First-principles data

K10NaLa9H2O18 (space group C2/m, monoclinic)
functional: r²SCAN
shear modulus G: 33 GPa
modulus of elasticity: 84 GPa

Sr3CdB8S16 (space group P2, monoclinic)
functional: r²SCAN
shear modulus G: 27 GPa
modulus of elasticity: 69 GPa

CsTa7Te4 (space group Cmmm)
functional: r2SCAN+rVV10
shear modulus G: 29 GPa
modulus of elasticity: 74 GPa

schmitterite (uranyl tellurite)
functional: r2SCAN+D4
shear modulus G: 29 GPa
modulus of elasticity: 71 GPa